crystal & symmetry & case & functional & remark & result \\
\hline
gas-phase oxidative addition of H$_{2}$O to Rh(Me-amd)(CO)$_{2}$ to give RhH(Me-amd)(OH)(CO)$_{2}$ & - & Me-amd: N,N'-dimethylacetamidinate & r2SCAN-D4//ωB97X-D3(BJ) & the same calculation in ωB97M-V missed its lab check on transition metals' reaction enthalpies; a species has a lower, rearranged form & reaction enthalpy at 298 K 66.6 kJ/mol \\
wurtzite beryllium oxide & P6$_{3}$mc, hexagonal & complex formed by boron replacing beryllium and boron replacing beryllium, defect charge -2, C1 point symmetry & r2SCAN meta-GGA & - & bond length B-O (the shortest at the defect) 1.393 Å; bond length B-O (the 2nd shortest at the defect) 1.435 Å; net spin moment 0 μB \\
reaction AlH3(N(CH3)3)* → AlH2(N(CH3)3)* + H* on Al-terminated γ-TiAl(110) precovered with 6.6 I per nm² & - & 1.37 nm² surface supercell & rev-vdW-DF2 & this method missed its lab check on clean surfaces' barriers; the surface itself rearranges; the layer rearranges into a higher form than its reference, and a lower one may exist; may include a further rebuilding of the surface; any barrier to entering the layer is left out; no saddle was found on the path & energy of the proposed path's top relative to the gas-phase reactant -0.96 eV \\
hydroxylated hexagonal La2O3(0001), with 10.0 OH per nm² & - & reaction O-H* + HfCp(NMe2)3 → O-Hf(C5H5)(NMe2)2* + HNMe2 (first ligand exchange), 1.20 nm² cell & transition-state theory on rev-vdW-DF2//r2SCAN+rVV10 & r2SCAN+rVV10 missed its lab check on barriers & log10 of the rate constant of crossing the barrier in s⁻¹ (from the adsorbed state, 100 °C) 11.0; log10 of the rate constant of crossing the barrier in s⁻¹ (from the adsorbed state, 200 °C) 11.4; log10 of the rate constant of crossing the barrier in s⁻¹ (from the adsorbed state, 300 °C) 11.8; log10 of the rate constant of crossing the barrier in s⁻¹ (from the adsorbed state, 400 °C) 12.0 \\
the gas-phase protolysis WH2Cl3 + H2 → WH3Cl2 + HCl & - & - & transition-state theory with Eckart tunneling on r2SCAN-D4//ωB97X-D3(BJ) & the same calculation in ωB97M-V missed its lab check on rates; a structure keeps a stray imaginary mode; strong spin-orbit coupling is left out & log10 of the rate constant in cm³ molecule⁻¹ s⁻¹ (100 °C, high-pressure limit) -25.5; log10 of the rate constant in cm³ molecule⁻¹ s⁻¹ (200 °C, high-pressure limit) -22.7; log10 of the rate constant in cm³ molecule⁻¹ s⁻¹ (300 °C, high-pressure limit) -20.9; log10 of the rate constant in cm³ molecule⁻¹ s⁻¹ (400 °C, high-pressure limit) -19.7 \\
an As vacancy near the interface of Al2O3 on Ga-terminated GaAs(001) & - & 4.7 Å into the GaAs from interface 1, the upper cation-terminated (001) face of GaAs against Al2O3, at a site bonded to 4 Ga & r2SCAN meta-GGA & one site in one model; a metastable level in HSE06; the defect moves or rebonds away from this site; the same calculation in HSE06 missed its lab check & transition level above valence band of GaAs (-1/-2) 0.74 eV; transition level above valence band of GaAs (-2/-3) 0.60 eV \\
the reaction CH3OH* → CH3O* + H* on Mo(110) precovered with 10.7 O per nm² & - & 1.12 nm² cell & optB88-vdW//rev-vdW-DF2 & not checked against measurements; the layer rearranges into a lower form than its reference; the layer has a lower arrangement that the search missed & reaction energy (each species adsorbed separately) -1.26 eV \\
monoclinic HfO$_{2}$($\bar{1}$11) hydroxylated to 2.3 terminal OH/nm² and 2.3 bridging OH/nm², with 2.3 H$_{2}$O/nm² & - & reaction O-H* + Hf(NEtMe)4 → O-Hf(NEtMe)3* + HNEtMe (first ligand exchange), 1.31 nm² surface cell & r2SCAN+rVV10 & this method missed its lab check on barriers; other bonds change too; the path ends above the lowest product, and the step's own rise may be far lower & overall barrier (largest rise from any state to a later one, desorption included) 0.90 eV \\